monoclinic Ba1 K1 O7 Si2 Y1 (P2₁/c)
functional: r²SCAN
formation energy per atom: -3.25 eV per atom

tetragonal Al8 Fe4 La1 (I4/mmm)
functional: r²SCAN
formation energy per atom: -0.34 eV per atom

La2Zn2O5 (Pnma)
functional: r²SCAN
formation energy per atom: -2.72 eV per atom

orthorhombic Ag2 F5 Mg1 (Pbcn)
functional: r²SCAN
formation energy per atom: -2.13 eV per atom

orthorhombic Co5 Mo1 Zr6 (Cmmm)
functional: r²SCAN
formation energy per atom: -0.25 eV per atom

KTlGeTe3 (P-1)
functional: r2SCAN+rVV10
formation energy per atom: -0.48 eV per atom

tetragonal Ga2 Mg1 Pt4 Sc1 (P4/mmm)
functional: r²SCAN
formation energy per atom: -0.90 eV per atom

NiMnTe (F-43m)
functional: r²SCAN
formation energy per atom: -0.33 eV per atom